Compound, Space group, Case, Functional, Result
TiB4, Immm, -, DFT-PBEsol, bulk modulus 233 GPa
Ti2AlC MAX phase, P63/mmc, -, DFT-PBEsol, phonon-limited resistivity at 300 K along the best direction 8.38 μΩ cm; ratio of the highest to the lowest resistivity by direction 4.10; phonon-limited resistivity at 77 K by Ziman's formula 0.67 μΩ cm; rise of the phonon-limited resistivity with temperature at 300 K 0.448 % per K; Drude lifetime of the electrons at 300 K 30.1 fs; plasma energy in PBEsol 3.81 eV
NaLi2Sn, Fm-3m, compare: mixture, RPBE against the same mixture relaxed again, energy in RPBE above the mixture of its competing phases 33 meV per atom
L12 Co3Pt, -, -, DFT-PBEsol, phonon-limited resistivity at 300 K along the best direction 3.48 μΩ cm; mean spin polarisation of a current that phonons alone scatter 89 %; size of the mean spin polarisation of a current that phonons alone scatter 89 %; largest spin polarisation along any direction of a current that phonons alone scatter 89 %